Simulation summary

According to r2SCAN, magnesium-doped SiGe (F-43m) with a dopant concentration of 7.3×10²⁰ atoms/cm³ (3.12% of the silicon replaced) (ordered alloy phase, neutral dopant superlattice, r2SCAN cell parameters of the undoped host, -43m symmetry at the dopant) (remark: not checked against measurements; the moment in the relaxation may come from a coarse k-mesh) has a total magnetization per dopant atom of 0.30 μ_B.

At the transition-state theory with Eckart tunneling on PBE0-D3(BJ)//ωB97X-D3(BJ) level, AlH(CH₃)(NH₂) + NH₃ → AlH(NH₂)₂ + CH₄ (gas-phase protonolysis) (remark: the same calculation in ωB97M-V missed its lab check on rates) shows a base-10 logarithm of the limiting high-pressure rate constant k_∞ in cm³ molecule⁻¹ s⁻¹ at 100 °C of -16.7, a base-10 logarithm of the limiting high-pressure rate constant k_∞ in cm³ molecule⁻¹ s⁻¹ at 200 °C of -16.0, a base-10 logarithm of the limiting high-pressure rate constant k_∞ in cm³ molecule⁻¹ s⁻¹ at 300 °C of -15.4 and a base-10 logarithm of the limiting high-pressure rate constant k_∞ in cm³ molecule⁻¹ s⁻¹ at 400 °C of -15.0.

According to HSE06, an unsaturated Ga bond with As_2O back-bonds near the interface of Al₂O₃ on cation-terminated In₀.₅Ga₀.₅As(001) (0.5 Å into the In0.5Ga0.5As from interface 2, the lower cation-terminated (001) face of In0.5Ga0.5As against Al2O3, total charge 0, reaction: Ga-H + NH3 → Ga-NH2 + H2) (remark: one path at one site in one model; not checked against measurements) has a barrier for the forward reaction of 1.52 eV, a backward barrier of 1.23 eV and an energy of reaction (final minus initial state) of 0.29 eV.

At the HSE06-D3(BJ)//r²SCAN+rVV10 level, the etch step (*Si)GeCl3 → *SiCl + GeCl2(g) (GeCl2 leaving; once the site has reacted with 2 Cl2) on Si0.5Ge0.5(100)-(2×1), with one Cl on each dimer atom (at the Ge that starts bonded to Cl at 2.18, Cl at 2.18, Cl at 2.20, Cl at 2.77 and Si at 2.53 Å, whose 2.18 Å bond breaks, whose 2.53 Å bond breaks, 1.22 nm² cell) (remark: r2SCAN+rVV10 missed its lab check on desorption; includes the strain of a crowded layer; may include the relief of strain in an etched pit; one random arrangement of the alloy; other bonds change too) shows a ΔE_rxn (to separated products) of -0.33 eV and a desorption energy E_des of the volatile product of 0.23 eV.

At the ωB97M-V/SMD//B3LYP-D4 level, the first intermediate in the aqueous oxidation of the Ge-Ge bond of Ge(OH)2F-GeH3 (a cluster model of germanium) by peracetic acid (3 further explicit waters, etchant at 1 mol/L, multistep oxidation; at this point: adduct) shows a Wiberg bond order (WBO) of the germanium–germanium bond to the leaving group of 0.91, a net atomic charge of the germanium centre from intrinsic atomic orbitals of 1.35 e and a leaving-germanium IAO charge of 0.29 e.

At the r2SCAN level, a neutral missing Nb atom in NbSi₂ (niobium disilicide) (space group P6₂22, #180) (chemical-potential range limited by precipitation of the pure elements or by vacancies forming spontaneously, without other compounds as competing phases) (remark: not checked against measurements) shows a defect formation energy (Nb-rich) of 3.97 eV and a defect formation energy (Si-rich) of 2.36 eV.

According to r²SCAN on HSE06 geometries, C on Ge's site next to N on Ge's site in diamond-cubic Ge (space group Fd-3m) (at the measured lattice, charge 0, spin 1/2, about C3v symmetry, nucleus: Ge with 4 Ge at 2.44 to 2.45 Å, 6.4 Å from the atom with the most spin, mean of 3 alike) has a Voronoi atomic spin population ρ of 0.008 electrons.

According to r2SCAN, a Si dangling bond (backed by two C and one N) with an added S near the nitrided SiO₂/4H-SiC(112̄0) interface (distance 0.7 Å from interface 2 into 4H-SiC) (remark: one site in one model; the site was built around H, so may be tight; a lower structure may be missing; not checked against measurements) has a passivation reaction energy (negative if exothermic) exchanging atoms with orthorhombic S8 (Fermi level at mid-gap of 4H-SiC) of -0.36 eV and a passivation reaction energy (negative if exothermic) from H2S, releasing H2 (Fermi level at mid-gap of 4H-SiC) of -0.08 eV.

According to HSE06, a pair made of a N-on-O antisite and an O-on-N antisite in sinoite (disilicon dinitride oxide) (charge +1, spin 1/2, about C1 symmetry, nucleus: N with 3 Si at 1.69 to 1.74 Å, 2.78 Å from the atom with the most spin) has a nitrogen-14 hyperfine interaction tensor eigenvalue closest to zero of -0.60 MHz, a ¹⁴N HFC principal value A_ii (second largest in magnitude) of -0.72 MHz, a ¹⁴N HFC tensor principal value of greatest magnitude of 5.02 MHz and a core spin-polarisation contribution to the ¹⁴N Fermi contact term of -1.72 MHz.

According to r²SCAN+rVV10//rev-vdW-DF2, SiH₃Cl* dissociation to SiH₃* + Cl* on the Co/Si termination of CoSi(100), Cl-precovered at 8.5 nm⁻² (slab cell with a surface area of 1.17 nm²) (remark: the same calculation in rev-vdW-DF2 missed its lab check on clean surfaces' barriers; the surface itself rearranges; the layer rearranges into a higher form than its reference, and a lower one may exist; the saddle has no imaginary mode on a rigid slab; the slab's lower magnetic state isn't used) has an activation energy of the reverse reaction from the separately adsorbed products of 2.10 eV.

According to r²SCAN ΔSCF on r²SCAN+rVV10 geometries, a C atom (in C8H23N4Ta; bonded to 3 H and N; one of 7 alike) of the adsorbed product of the step O-Ta(NMe2)4* + H → O-Ta(NMe2)3(NMeCH2)* + H2 (earlier: Ta(NMe2)5 binds at O-H and loses NMe2 as HNMe2) on α-cristobalite SiO2(101) with 4.9 single silanols per nm² (coverage 0.61 per nm²) (remark: its lab check passed, but had no case like this; the product may have lower forms) has an E_B(C 1s) (adsorbate-free surface E_vac = 0, calibrated to one experimental line) of 290.97 eV.

At the HSE06 level, Nb on In's site in zinc-blende InP (space group F-43m) (in its lowest form at each charge) shows a relaxation volume in charge state 0 of -3.6 Å^3, a biaxial strain coefficient of the formation energy, (001) plane, tensile strain positive, charge state q = 0 of 14 meV/% and a strain coefficient of the formation energy for uniaxial stress along [110], tension positive, charge state q = 0 of 7 meV/%.

At the CCSD(T)//ωB97X-D3(BJ) level, the gas-phase dissociative ionization e⁻ + WO2(OMe)2 → WO2(OMe)⁺ + OCH3 + 2 e⁻ (remark: not checked against measurements) shows a thermodynamic threshold (T = 0 K) of 13.31 eV.

At the HISS level, a pair made of a F substitutional on O and a missing O atom in corundum (aluminium oxide) (spin magnetic moments of 1 and 0 μB in charge states +2 and +1, respectively) (remark: the pair isn't bound at some charges) shows a mass-weighted displacement ΔQ between charge states +2 and +1 of 1.99 amu^½ Å and a max. atomic displacement, +2/+1 of 0.22 Å.

According to r²SCAN on HSE06 geometries, a La substitutional on Hf in polar orthorhombic hafnium dioxide (space group Pca2₁, #29) (charge +2, spin 3/2, about C1 symmetry, nucleus: Hf with 7 O at 2.01 to 2.21 Å, 2.19 Å from the atom with the most spin) (remark: a lower, rearranged state exists; the ground state is unsure; the defect's images may have set the spin's place; the electron may be partly the host's own) has a Voronoi atomic spin population ρ of -0.021 electrons.

According to PBEsol on HSE06 geometries, a pair made of a Mg substitutional on Si and a P substitutional on Si in 4H-silicon carbide (space group P6₃mc, #186) (4H polytype, charge +1, spin 1, on the quasi-cubic site of Si and the quasi-cubic site of Si, about C1 symmetry, nucleus: C with 3 Si at 1.85 to 1.87 Å and 1 Mg at 2.15 Å, with the most spin) has a ¹³C Fermi contact term a of 12.7 MHz, a ¹³C anisotropic hyperfine parameter b (A∥ = a + 2b) of 17.3 MHz and a Voronoi atomic spin population ρ of 0.379 electrons.